Simulation summary

amorphous In-Ga oxide (In:Ga = 2:1), Ga atom (with a share of the trapped electrons; neighbours O at 1.90, 1.97 and 2.02 Å; nearest metal In at 3.17 Å; 1.74 Å from the defect) at an O vacancy (charge 0; the missing O was bonded to 1 In and 2 Ga; nearest metals Ga at 1.7 Å, Ga at 2.0 Å, In at 2.4 Å, In at 2.9 Å and Ga at 3.7 Å) by LAK ΔSCF on r2SCAN geometries (remark: not checked against measurements; a learned potential made the glass; it may ionize in a larger cell) -> EB(Ga 2p) − ⟨EB(Ga 2p, defect-free film)⟩ -0.89 eV
amorphous indium-gallium oxide (1:5 In:Ga), Ga atom (neighbours O at 1.85, 1.92, 1.92 and 2.04 Å; H at 1.71 Å; nearest metal Ga at 2.91 Å; 1.71 Å from the defect) at interstitial H (charge -1; as H on metal; nearest metals Ga at 1.7 Å, In at 1.8 Å, Ga at 2.3 Å, In at 2.8 Å and Ga at 3.6 Å) by r2SCAN ΔSCF (remark: not checked against measurements; a learned potential made the glass; usually not the lowest form at this charge; without the cell's charged background, about 0.2 eV higher per unit of positive charge) -> EB(Ga 2p) − ⟨EB(Ga 2p, defect-free film)⟩ 0.24 eV
amorphous gallium-zinc oxide (5:1 Ga:Zn), Ga atom (neighbours O at 1.86, 1.90 and 1.91 Å; H at 1.54 Å; nearest metal Zn at 3.09 Å; 1.54 Å from the defect) at interstitial H (charge -1; as H on metal; nearest metals Ga at 1.5 Å, Ga at 2.7 Å, Ga at 2.8 Å, Ga at 3.2 Å and Zn at 3.4 Å) by HSE06 ΔSCF on r2SCAN geometries (remark: not checked against measurements; a learned potential made the glass; usually not the lowest form at this charge; without the cell's charged background, about 0.2 eV higher per unit of positive charge) -> EB(Ga 2p) − ⟨EB(Ga 2p, defect-free film)⟩ 0.13 eV
SiO2 on the polar faces of GaN, Ga atom (bonded to 1 F at 1.78 Å and 3 N at 1.93 to 1.95 Å; bonded to the added F; 0.8 Å into the GaN from the interface at the Ga face (0001) of GaN) at a Ga dangling bond (backed by three N) with added F (charge 0; at the interface at the Ga face (0001) of GaN) in a stack by r2SCAN ΔSCF on HSE06 geometries (remark: atoms' shifts narrowly missed their lab check; one small model of the interface) -> Ga 2p chemical shift relative to the same atom in the absence of the defect 0.41 eV
amorphous gallium-zinc oxide (2:1 Ga:Zn), Ga atom (neighbours O at 1.88, 1.90, 1.98 and 2.01 Å; H at 1.65 Å; nearest metal Ga at 2.95 Å; 1.65 Å from the defect) at an O vacancy holding two H (charge +2; as one H on metal and a hydroxyl; the missing O was bonded to 2 Ga and 1 Zn; nearest metals Zn at 1.7 Å, Ga at 1.8 Å, Ga at 3.1 Å, Ga at 3.3 Å and Ga at 3.3 Å) by LAK ΔSCF on r2SCAN geometries (remark: not checked against measurements; a learned potential made the glass; includes a lasting rearrangement of the glass; without the cell's charged background, about 0.2 eV higher per unit of positive charge) -> EB(Ga 2p) − ⟨EB(Ga 2p, defect-free film)⟩ 0.05 eV
amorphous indium gallium zinc oxide with an atomic ratio of In:Ga:Zn = 3:2:1, Ga atom (neighbours O at 1.85, 1.89, 1.97 and 2.18 Å; H at 1.67 Å; nearest metal In at 3.05 Å; 1.67 Å from the defect) at an O vacancy holding one H (charge +1; as H on metal; the missing O was bonded to 1 In, 1 Ga and 1 Zn; nearest metals Ga at 1.7 Å, In at 2.0 Å, Zn at 3.2 Å, Ga at 3.2 Å and In at 3.7 Å) by HSE06 ΔSCF on r2SCAN geometries (remark: not checked against measurements; a learned potential made the glass; includes a lasting rearrangement of the glass; without the cell's charged background, about 0.2 eV higher per unit of positive charge) -> EB(Ga 2p) − ⟨EB(Ga 2p, defect-free film)⟩ 0.33 eV